Task: estimate the HSE06 on r2SCAN geometries result for an O atom (bonded to 1 Ga and 2 Zn; 3.44 Å from the defect) at interstitial H (charge +1; as a hydroxyl; nearest metals Ga at 2.4 Å, Zn at 2.4 Å, Zn at 2.5 Å, Zn at 2.9 Å and Zn at 3.0 Å) in amorphous Ga-Zn-O with Ga:Zn = 1:2 (remark: such values missed their lab check; a learned potential made the glass; includes a lasting rearrangement of the glass).
Answer: quadrupole coupling C_Q of ¹⁷O 5.26 MHz

Q: What does LAK on r2SCAN geometries give for an O atom (bonded to 3 Ga; 3.11 Å from the defect) at an O vacancy holding one H (charge +1; as H on metal; the missing O was bonded to 3 Ga; nearest metals Ga at 1.7 Å, Ga at 1.9 Å, Ga at 2.8 Å, Ga at 2.9 Å and Ga at 3.2 Å) in amorphous Ga2O3 (remark: such values missed their lab check; a learned potential made the glass)?
A: The quadrupole coupling C_Q of ¹⁷O is 5.82 MHz.

Q: What does rev-vdW-DF2//r2SCAN+rVV10 give for SiHCl3 adsorbed on bare InP(110) (coverage 0.68 per nm², reacted: split into SiHCl2 (on P) and Cl (on In), 1 Si-Cl bond opened) (remark: the same calculation in r2SCAN+rVV10 missed its lab check; other products may be lower)?
A: The reactive adsorption energy from the gas (negative if exothermic) is -1.25 eV.

Q: What does transition-state theory on rev-vdW-DF2//r2SCAN+rVV10 give for the reaction SiH3Cl(g) → SiH3* + Cl* (dissociative adsorption; SiH3 goes to the Ge atom and Cl to the Sn atom) at the two atoms of one dimer (bare Ge and bare Sn) on otherwise H-terminated Ge(001)-(2×1) (2.56 nm² simulation cell) (remark: r2SCAN+rVV10 missed its lab check on barriers; a lower path may exist)?
A: The log10 of the rate of crossing the barrier in s⁻¹ (from the gas at 1 Torr, per free site, 300 °C) is -1.5, the log10 of the rate of crossing the barrier in s⁻¹ (from the gas at 1 Torr, per free site, 400 °C) is -0.9, the log10 of the rate of crossing the barrier in s⁻¹ (from the gas at 1 Torr, per free site, 500 °C) is -0.5, the log10 of the rate constant of crossing the barrier in s⁻¹ (from the adsorbed state, 300 °C) is 6.0, the log10 of the rate constant of crossing the barrier in s⁻¹ (from the adsorbed state, 400 °C) is 7.0 and the log10 of the rate constant of crossing the barrier in s⁻¹ (from the adsorbed state, 500 °C) is 7.7.